Calculated properties

Calculations on Rh₂Sb₃P₃ (space group R-3) with DFT (r2SCAN) yield a mass density of 6.71 g/cm3, an energy relative to competing phases of 122 meV atom⁻¹ and a cohesive energy of 4.02 eV/atom.
With DFT (r2SCAN), we obtain for MgCaSi₂N₄ (space group Pc) a mass density of 3.17 g/cm3 and a cohesive energy of 5.40 eV/atom.
With r2SCAN+rVV10, we obtain for CuSe₂Br (space group P2₁/c) a mass density of 5.00 g/cm3, an energy relative to competing phases of -23 meV atom⁻¹ and a cohesive energy of 2.99 eV/atom.
Calculations on Ca2I2O7 (space group C2/m) with DFT (r2SCAN) yield a mass density of 3.86 g/cm3, an energy relative to competing phases of 96 meV atom⁻¹ and a cohesive energy of 3.89 eV/atom.
With DFT-PBE, we obtain for LiSc4Sn4 (space group P21/c) a mass density of 5.22 g/cm3, an energy relative to competing phases of 30 meV atom⁻¹, a cohesive energy of 4.00 eV/atom and a N(E_F) of 0.65 per eV per atom.
With r2SCAN+U, we obtain for Fe₄SiO₉PF (space group C2) a mass density of 4.01 g/cm3 and an energy relative to competing phases of 29 meV atom⁻¹.
With DFT (r2SCAN), we obtain for CuAuSe₂O₆ (space group P2₁/c) a mass density of 6.40 g/cm3, an energy relative to competing phases of 62 meV atom⁻¹ and a cohesive energy of 3.52 eV/atom.
Calculations on RhEu₂Si₃ (space group C222₁) with DFT (r2SCAN) yield a mass density of 6.54 g/cm3, an energy relative to competing phases of 80 meV atom⁻¹, a cohesive energy of 4.70 eV/atom and a N(E_F) of 0.97 per eV per atom.
Calculations on ThP2 (space group P4/nmm) with DFT (r2SCAN) yield a mass density of 7.38 g/cm3, an energy relative to competing phases of 96 meV atom⁻¹, a cohesive energy of 5.41 eV/atom and a N(E_F) of 0.32 per eV per atom.
With DFT-PBEsol, we obtain for Bi₄O₅Se (space group P-1) a mass density of 9.42 g/cm3.
In experiments on Bi2Cs3Cl9 (Pnma), the density is 3.848 g/cm³ (298 K). Calculations on Bi₂Cs₃Cl₉ (space group P-3m1) with r2SCAN+rVV10 yield a mass density of 4.08 g/cm3 and a cohesive energy of 3.17 eV/atom.
Calculations on NbAlEuKO₆ (space group P1) with DFT (r2SCAN) yield a mass density of 5.85 g/cm3, an energy relative to competing phases of 90 meV atom⁻¹, a cohesive energy of 5.95 eV/atom and a N(E_F) of 0.17 per eV per atom.